DFT results

- Ta3Co2Ga3 (P-62m): PBEsol computed VBM–CBM gap 0.00 eV
- tetragonal MnCo2Ni (P4/mmm, #123): PBEsol bulk elastic modulus 241 GPa
- rhombohedral Al7P4Sb3 (R3m, #160): r2SCAN atomic volume 24.1 Å^3/atom
- monoclinic Mn6Fe3Co2Ni (Cc, #9): HSE06 computed VBM–CBM gap 0.00 eV
- tetragonal YAlCu2O2Se2 (P4mm, #99): MACE-MPA-0 (machine-learned potential) E_form -1.57 eV atom⁻¹
- monoclinic C28H14O6 (P21/c, #14), at 8 GPa: SCC-DFTB+LJ (tight binding) (remark: doubtful) directional harmonic mean hole mass ⟨1/m_h*⟩⁻¹ 4.857 m0
- Li3LuAs2 (P-3m1): r2SCAN electron effective mass 0.33 m0
- rhombohedral Ga4AlN2As3 (R3m, #160), at 10 GPa: r2SCAN relative change in volume ΔV/V_0 -8.343 %
- orthorhombic Nb2Ag (Cmmm, #65): mTASK mean density of states in a window of roughly ±0.2 eV centred on E_F 0.781 states/eV per atom
- Pb3O4 (P42/mbc), -2% biaxial strain in the (100) plane: PBEsol computed smallest direct gap 1.292 eV
- Zr2Nb2Ge3 (C2/m): r2SCAN shortest Ge–X distance (X in the first shell) 2.654 Å, distance from Ge to its farthest first-shell neighbor 2.978 Å
- tetragonal YbFeIn5 (P4/mmm, #123): PBEsol (remark: not the ground state; doubtful) mean density of states in a window of roughly ±0.2 eV centred on E_F 0.739 states/eV per atom